{"formula": "(101)-oriented VMo₂O₆ surface", "sg": "P4₂/mnm", "xc": "r²SCAN+U+rVV10", "work function [eV]": 5.79}
{"formula": "(111)-oriented inverse perovskite Sc₃InN surface", "xc": "DFT-r2SCAN", "work function [eV]": 4.24}
{"formula": "(310)-oriented Y₂CdGe₂ surface", "sg": "P4/mbm", "xc": "DFT-r2SCAN", "work function [eV]": 3.66}
{"formula": "MgAu2In2", "sg": "Pmmn", "case": "(010) surface", "xc": "DFT-r2SCAN", "work function [eV]": 4.42}
{"formula": "(011̄5)-oriented GdPt₅Sb surface", "sg": "R3̄", "xc": "DFT-r2SCAN", "work function [eV]": 4.58}
{"formula": "Sc2SbTe", "sg": "R-3m", "case": "(10-14) surface", "xc": "r²SCAN+rVV10", "work function [eV]": 3.55}
{"formula": "(112̄0)-oriented GaSn₂Bi surface", "sg": "R3m", "xc": "r²SCAN+rVV10", "work function [eV]": 4.34}
{"formula": "Pd5Se4", "sg": "P21/c", "case": "(10-1) surface", "xc": "r²SCAN+rVV10", "work function [eV]": 5.28}
{"formula": "(202̄3)-oriented CrAs surface", "sg": "P6₃/mmc", "xc": "DFT-r2SCAN", "work function [eV]": 4.56}
{"formula": "SrAcAl", "sg": "P63/mmc", "case": "(11-22) surface", "xc": "DFT-r2SCAN", "work function [eV]": 2.49}
{"formula": "(210)-oriented B2 NdZn surface", "xc": "DFT-r2SCAN", "work function [eV]": 3.07}
{"formula": "(111)-oriented Nb₃B₂ surface", "sg": "P4/mbm", "xc": "DFT-PBEsol", "work function [eV]": 4.42, "experiment": "Nb3B2 (P4/mbm): work function = 3.35 eV (extrapolated to 0 K from linear high-temperature dependence)"}
{"formula": "(130)-oriented Hf₂Ni₄Cu₃ surface", "sg": "C2/m", "case": "spin polarization neglected", "xc": "DFT-r2SCAN", "work function [eV]": 4.31}
{"formula": "(201)-oriented TaPt surface", "sg": "P4/mmm", "xc": "DFT-r2SCAN", "work function [eV]": 4.66}
{"formula": "1T-HfTe2", "sg": "P-3m1", "case": "(0001) surface", "xc": "DFT-r2SCAN", "work function [eV]": 4.81}
{"formula": "(011)-oriented Y₂In surface", "sg": "P6₃/mmc", "xc": "DFT-r2SCAN", "work function [eV]": 3.45}
{"formula": "Zr3Tc2Tl", "sg": "P-3m1", "case": "(11-22) surface", "xc": "DFT-r2SCAN", "work function [eV]": 3.49}
{"formula": "(101̄)-oriented TiMn₈Ni₉Al₁₈ surface", "sg": "C2/m", "xc": "DFT-r2SCAN", "work function [eV]": 4.50}
{"formula": "Ir2Pd", "sg": "Immm", "case": "(110) surface", "xc": "DFT-r2SCAN", "work function [eV]": 5.39}
{"formula": "ZrSb", "sg": "P213", "case": "(201) surface", "xc": "DFT-r2SCAN", "work function [eV]": 4.00}
{"formula": "(112)-oriented NbFeP surface", "sg": "Pnma", "case": "spin polarization neglected", "xc": "DFT-r2SCAN", "work function [eV]": 4.37}
{"formula": "(101)-oriented K₃Hg₈In₃ surface", "sg": "Immm", "xc": "r²SCAN+rVV10", "work function [eV]": 3.19}
{"formula": "(011)-oriented Ba₃LaS₄ surface", "sg": "P2/c", "xc": "r²SCAN+rVV10", "work function [eV]": 1.43}
{"formula": "(001)-oriented GdMo₅O₈ surface", "sg": "P2₁/c", "xc": "DFT-r2SCAN", "work function [eV]": 4.63}
{"formula": "(103)-oriented Sc₂ZrN surface", "sg": "Immm", "xc": "DFT-r2SCAN", "work function [eV]": 3.08}
{"formula": "LuPt2Si", "sg": "Pnma", "case": "(301) surface", "xc": "DFT-r2SCAN", "work function [eV]": 4.34}
{"formula": "(110)-oriented Li₂PtSb surface", "sg": "F4̄3m", "xc": "r²SCAN+rVV10", "work function [eV]": 4.14}
{"formula": "(010)-oriented LaPd surface", "sg": "Cmcm", "xc": "DFT-r2SCAN", "work function [eV]": 2.51}
{"formula": "(202̄1)-oriented SrAg₅ surface", "sg": "P6/mmm", "xc": "DFT-r2SCAN", "work function [eV]": 3.38}
{"formula": "(011)-oriented RhAlSi surface", "sg": "P2₁/m", "xc": "DFT-r2SCAN", "work function [eV]": 4.51}
{"formula": "(010)-oriented Fe₁₀OF₁₉ surface", "sg": "Amm2", "xc": "r²SCAN+U+rVV10", "work function [eV]": 5.10}
{"formula": "(110)-oriented HfZr₅N₃ surface", "sg": "Cmmm", "xc": "DFT-r2SCAN", "work function [eV]": 3.66}